Calculated properties

Task: estimate the DFT (r2SCAN) result for Zn$_{3}$FeN$_{3}$ (space group No. 6).
Answer: net spin moment 0.00 μ_B/atom

Q: What does DFT (r2SCAN) give for V2AlB2 (space group Cmmm) (no spin)?
A: The incompressibility is 199 GPa.